Simulation summary

r2SCAN+rVV10 run on orthorhombic PtGeSe(010)/tetragonal Cu2HgSiTe4(001) interface finished: work of separation per unit area = 0.843 J/m², shortest film–substrate distance = 2.37 Å, interfacial dipole = 0.984 eV
a dielectric-dependent hybrid+SOC run on junction between SrTiO3 and PbSnxTi1−xO3 (x = 0.5) on a (001) SrTiO3 substrate finished: valence band offset ΔEv (positive if lower in PbSn0.5Ti0.5O3) = -0.685 eV, theoretical band gap Eg of SrTiO3 = 3.45 eV, theoretical band gap Eg of PbSn0.5Ti0.5O3 = 3.08 eV
r2SCAN+rVV10 with HSE06 band edges run on face-centered cubic Au(110) on polar orthorhombic ZrO2(110), lattice match 3 (remark: this method failed a lab check: a barrier's change between two metals on one substrate) finished: Schottky barrier Φn = 2.25 eV, Schottky barrier Φp = 3.25 eV [experiment: Au on ZrO2: Schottky barrier for electrons = 3.5 eV (ALD film on (100) Si, internal photoemission)]
r2SCAN+rVV10 run on Fm-3m Al(100) on Fd-3m CoAl2O4(100), fit 2 finished: shortest film–substrate distance = 1.75 Å, interfacial dipole = -0.812 eV
r2SCAN+rVV10 run on monoclinic NdSe2(100)/tetragonal Cu2ZnSnSe4(001) interface finished: shortest film–substrate distance = 2.61 Å
r2SCAN+rVV10 with HSE06 band edges run on orthorhombic CuTe(001) on cubic BeSe(110) (remark: this method failed a lab check: a barrier's change between two metals on one substrate) finished: Schottky barrier Φn = 1.60 eV, Schottky barrier Φp = 1.73 eV
r2SCAN+rVV10 run on hexagonal Ti2GaC(0001)/tetragonal MgAs4(100) interface finished: shortest film–substrate distance = 2.44 Å
r2SCAN+rVV10 with HSE06 band edges run on hexagonal MoTe2(0001)/cubic Rb2SnCl6(111) interface finished: valence band offset ΔEv (positive if lower in Rb2SnCl6) = 2.71 eV, conduction band offset ΔEc (positive if lower in Rb2SnCl6) = 0.139 eV
r2SCAN+rVV10 run on hexagonal MoP(0001)/1:2 ordered perovskite Ba3MgNb2O9(0001) interface (remark: this method failed a lab check: work of separation) finished: work of separation per unit area = 1.52 J/m²
r2SCAN+rVV10 with HSE06 band edges run on ZrS2/MoxW1−xS2 (x = 0.25) vdW heterojunction finished: conduction band offset ΔEc (positive if lower in Mo0.25W0.75S2) = -1.06 eV
r2SCAN+rVV10 with HSE06 band edges run on 3C-Ag(100) on cubic CsPbCl3(100) (remark: this method failed a lab check: a barrier's change between two metals on one substrate) finished: Schottky barrier Φp = 1.02 eV
r2SCAN+rVV10 with HSE06 band edges run on cubic LiCl(100)/cubic InP(100) interface finished: valence band offset ΔEv (positive if lower in InP) = -2.97 eV, conduction band offset ΔEc (positive if lower in InP) = 3.54 eV
r2SCAN+rVV10 with HSE06 band edges run on hexagonal WN(10-10) on tetragonal CdZnTe2(001) [zincblende (100)] (remark: this method failed a lab check: a barrier's change between two metals on one substrate) finished: Schottky barrier Φn = 1.65 eV, Schottky barrier Φp = -0.124 eV
r2SCAN+rVV10 with HSE06 band edges run on cubic LaRh2(111) on tetragonal HgCdTe2(001) [zincblende (100)] (remark: this method failed a lab check: a barrier's change between two metals on one substrate) finished: Schottky barrier Φn = -0.285 eV, Schottky barrier Φp = 0.717 eV
HSE06+SOC run on In0.125Al0.875N/Al0.875Ga0.125N on In0.125Al0.875N(0001) (remark: this method failed a lab check: barrier for holes) finished: valence band offset ΔEv (positive if lower in Al0.875Ga0.125N) = 0.0387 eV
r2SCAN+rVV10 with HSE06 band edges run on orthorhombic Sc2S3(001)/cubic GaP(110) interface finished: valence band offset ΔEv (positive if lower in GaP) = -1.19 eV, conduction band offset ΔEc (positive if lower in GaP) = -1.47 eV
r2SCAN+rVV10 with HSE06 band edges run on cubic K2PtCl6(100)/t-HfO2(001) interface finished: valence band offset ΔEv (positive if lower in HfO2) = 0.884 eV, conduction band offset ΔEc (positive if lower in HfO2) = -2.50 eV
r2SCAN+rVV10 run on tetragonal MoB(001)/cubic InSb(110) interface finished: shortest film–substrate distance = 2.36 Å, interfacial dipole = 0.609 eV
r2SCAN+rVV10 run on body-centered cubic Nb(110)/monoclinic Ta2O5(100) interface, lattice match 2 (remark: this method failed a lab check: work of separation) finished: work of separation per unit area = 2.22 J/m²
r2SCAN+rVV10 run on cubic BaSe(100)/trigonal La2O3(0001) interface finished: work of separation per unit area = 0.643 J/m², shortest film–substrate distance = 2.64 Å, interfacial dipole = -0.237 eV
r2SCAN+rVV10 run on Fddd RuAl2(001) on Pnma BaCl2(001) finished: work of separation per unit area = 0.616 J/m², shortest film–substrate distance = 2.66 Å, interfacial dipole = 1.06 eV
DFT (r2SCAN) run on SiO2/HfO2 (amorphous, oxide dipole layer with Ba/Mg = 50/50) (remark: a learned potential made the glass) finished: change in threshold voltage = -0.983 V, thickness increment Δt = 2.30 Å, relative energy per cation (crystalline oxide = 0) = -0.790 eV
r2SCAN+rVV10 run on cubic GaSb(111)A/α-Li2O(111) interface finished: work of separation per unit area = 0.505 J/m², shortest film–substrate distance = 2.07 Å, interfacial dipole = 2.51 eV
r2SCAN+rVV10 with HSE06 band edges run on Fm-3m Au(110) on F-43m AlAs(110) (remark: this method failed a lab check: a barrier's change between two metals on one substrate) finished: Schottky barrier Φn = 1.07 eV, Schottky barrier Φp = 0.906 eV [experiment: Au on AlAs: Schottky barrier for electrons = 1.2 eV (n-type, typical value), Schottky barrier for holes = 0.96 eV (interface Fermi level above valence-band maximum)]
r2SCAN+rVV10 run on tetragonal Si3Ge(112) [diamond structure (110)]/cubic SrTiO3(110) interface finished: work of separation per unit area = 1.80 J/m², shortest film–substrate distance = 1.71 Å, interfacial dipole = 1.29 eV
r2SCAN+rVV10 run on hexagonal Hf5Si3(0001)/tetragonal TlInSe2(100) interface finished: shortest film–substrate distance = 2.60 Å, interfacial dipole = -1.72 eV
DFT (r2SCAN) run on Rh2Si/Si(100) Schottky contact finished: interfacial energy = 0.459 J/m²
r2SCAN+rVV10 run on Cu3Au-type HfIr3(111)/cubic Ar(111) interface finished: shortest film–substrate distance = 3.42 Å, interfacial dipole = 0.523 eV
r2SCAN+rVV10 run on I4/mmm CsAuCl3(112) on F-43m ZnS(110) finished: work of separation per unit area = 0.345 J/m², shortest film–substrate distance = 2.49 Å, interfacial dipole = -0.711 eV
DFT (r2SCAN) run on film of Sn3Zn on a-ZrO2 (remark: a learned potential made the glass; this method failed a lab check: effective work function on HfO₂) finished: gate electrode EWF = 4.21 eV
HSE06+SOC run on MgS0.3125Se0.6875/CdS0.6875Te0.3125 on CdS0.6875Te0.3125(001) finished: conduction band offset ΔEc (positive if lower in MgS0.3125Se0.6875) = -1.21 eV, valence band offset ΔEv (positive if lower in CdS0.6875Te0.3125) = -0.946 eV, theoretical band gap Eg of MgS0.3125Se0.6875 = 3.46 eV, theoretical band gap Eg of CdS0.6875Te0.3125 = 1.31 eV
r2SCAN+rVV10 run on Pm-3m SrTiO3(100) on P4/nmm Bi2OS2(001), fit 2 finished: work of separation per unit area = 0.515 J/m², shortest film–substrate distance = 2.81 Å, interfacial dipole = 0.0168 eV